Calculations on monoclinic O4 Si1 Sn1 [#9] (shear strain of +3% between the [001] and [010] directions) with r2SCAN yield a strain energy of 0.218 meV/atom and a shear component of the stress tensor of 0.160 GPa.

Calculations on Cd2SeTe [P3m1] with HSE06 yield an elastic stiffness coefficient c33 of 74.83 GPa, an elastic stiffness coefficient c44 of 12.87 GPa, a ν_VRH of 0.345, a longitudinal sound speed in the polycrystalline material of 3.386 km/s, a vt (polycrystal) of 1.645 km/s and a θD from elastic constants of 173.2 K.

Calculations on L21 MnCo2Al (+1.5% biaxial strain in (001), no Poisson relaxation) with TASK yield a calculated electronic band gap of 0.00 eV.

With PET-OMAD-S (machine-learned potential), we obtain for orthorhombic Ga1 Li1 Se4 Sn1 [#40] a GH of 13.22 GPa, a polycrystalline Young's modulus (Hill) of 33.47 GPa, a highest zone-center phonon frequency of the computed cell of 429.6 1/cm, a relative energy E_rel (reference: I-4 ordering) of 60.75 meV/atom, a ν_VRH of 0.266 and a longitudinal sound speed in the polycrystalline material of 2.942 km/s.